RPBE//r2SCAN+rVV10 run on F-covered Pt(111) (3.7 F atoms per nm² on the terrace), etch step *PtF4 + *F → PtF5(g) (the Pt is an adatom, and takes F from the terrace), 1.07 nm² cell (remark: not checked against measurements; its electronic state is in doubt; other bonds change too; the open-shell product is less sure) finished: overall activation energy with desorption included, taken as the largest climb from any state to a later one = 1.80 eV